DFT results

C2 Hf1 Zr1 (P6$_3$/mmc) by LAK => DOS within ~0.4 eV of E$_F$ 0.159 states/eV per atom
Mn1 P1 Ta4 (P4/mcc) by HSE => DOS within ~0.4 eV of E$_F$ 0.530 states/eV per atom
Ti4MnCr (Cmmm), 1 + 1 superlattice by v2-sregTM => DOS within ~0.4 eV of E$_F$ 1.462 states/eV per atom
1T-PdSe$_2$ by optB88-vdW => DOS within ~0.4 eV of E$_F$ 0.420 states/eV per atom, G$_{VRH}$ 21.72 GPa, VRH Young's modulus 57.55 GPa, C$_{11}$ 127.8 GPa, C$_{12}$ 49.26 GPa, C$_{13}$ 34.88 GPa
SrCaMg2Cu4 (P4/mmm), 2 + 2 superlattice by GGA-PBEsol => DOS within ~0.4 eV of E$_F$ 0.430 states/eV per atom
Pb1 Rh1 Sn1 (Pba2), periodic 2/2 multilayer by GGA-PBEsol => DOS within ~0.4 eV of E$_F$ 0.431 states/eV per atom
Ge2 Ta3 Ti3 (R$\bar{3}$), periodic 2/2 multilayer by GGA-PBEsol => DOS within ~0.4 eV of E$_F$ 1.198 states/eV per atom
Nb1 Ru2 Zn1 (P4/mmm) by AM05 => DOS within ~0.4 eV of E$_F$ 0.615 states/eV per atom
Ni2Pd2GeSi (P4mm), 1 + 1 superlattice by mTASK => DOS within ~0.4 eV of E$_F$ 0.433 states/eV per atom
Ba2 Pt1 Sr3 (Immm) by LDA (VWN) => DOS within ~0.4 eV of E$_F$ 1.023 states/eV per atom
Cd1 Mg4 Ti2 Zn1 (P4/mmm), periodic 2/2 multilayer by HSE => DOS within ~0.4 eV of E$_F$ 0.604 states/eV per atom
Ca1 H2 Li4 P2 Pb1 (Amm2), periodic 1/1 multilayer by WC => DOS within ~0.4 eV of E$_F$ 0.095 states/eV per atom
Ir1 Rh1 Ti1 (P2/m), periodic 1/1 multilayer by r2SCAN+SOC => DOS within ~0.4 eV of E$_F$ 0.643 states/eV per atom
Nb2 S1 Se1 (Pmm2), periodic 1/1 multilayer by GGA-PBEsol => DOS within ~0.4 eV of E$_F$ 0.591 states/eV per atom
Ga1 Rh1 Zn2 (P2$_1$/m) by r²SCAN => DOS within ~0.4 eV of E$_F$ 0.328 states/eV per atom
As1 Cu3 S2 Se2 (Cmm2), periodic 1/1 multilayer by mTASK => DOS within ~0.4 eV of E$_F$ 0.342 states/eV per atom
AgSbTe (Pnma) by MS-PBEl => DOS within ~0.4 eV of E$_F$ 0.138 states/eV per atom
Ta2RhCu5 (Amm2) by GGA-PBEsol => DOS within ~0.4 eV of E$_F$ 0.726 states/eV per atom
Ag1 Ni1 (Cmmm) by DFT-LDA => DOS within ~0.4 eV of E$_F$ 1.180 states/eV per atom, spin polarisation in the vicinity of the Fermi level -39.59 %, maximum atom-resolved spin moment 0.409 Bohr magnetons
B2 C1 Ni1 Pt1 Y1 (Cmmm), periodic 2/2 multilayer by HSE => DOS within ~0.4 eV of E$_F$ 0.307 states/eV per atom
Ir5 Pd5 Ta2 (P2/m), periodic 1/1 multilayer by HISS => DOS within ~0.4 eV of E$_F$ 0.461 states/eV per atom
Co1 Nb1 Ta1 (P4/mbm), periodic 1/1 multilayer by optPBE-vdW => DOS within ~0.4 eV of E$_F$ 0.963 states/eV per atom
Ir2 Rh2 Ta1 Ti1 Zn2 (P$\bar{4}$m2), periodic 2/2 multilayer by r²SCAN (remark: doubtful: the average over energy may be far from the value at the Fermi level itself, and can even change the other way) => DOS within ~0.4 eV of E$_F$ 0.301 states/eV per atom
Rh1 Sn2 (Cmce) by r²SCAN => DOS within ~0.4 eV of E$_F$ 0.348 states/eV per atom